formula, space group, system, theory, remark, result
Ca5V3O13, P-1, -, r2SCAN+U, -, max. atomic moment 0.87 μ_B; spontaneous magnetization 0.00 T; energy advantage of parallel spin alignment over the best alternative arrangement -5.6 meV per magnetic atom
ScLuC, F-43m, -, r2SCAN meta-GGA, -, modulus of rigidity 52 GPa; modulus of elasticity 129 GPa
RbSbS3, Pca21, "neutral Sb vacancy defect, Sb-rich conditions", r2SCAN+rVV10, -, E_form 1.62 eV
Na2Sr3NdCuZn4Si5, P63mc, -, r2SCAN+rVV10, 4f moments left out, net spin moment 0.00 μ_B/atom
Mo3Li2Se3S, P1, -, r2SCAN+rVV10, -, modulus of rigidity 28 GPa; modulus of elasticity 73 GPa
Sn2PdCoTe2, P21/c, -, r2SCAN meta-GGA, -, net spin moment 0.00 μ_B/atom
Ti16CuBiPb6O40, P1, (210) facet, r2SCAN meta-GGA, may be polar, surface energy γ 0.54 J/m^2
Ga6ZnON6, P63, (10-10) facet, r2SCAN meta-GGA, -, adsorption energy of the undissociated CH4 molecule with the r²SCAN meta-GGA -0.19 eV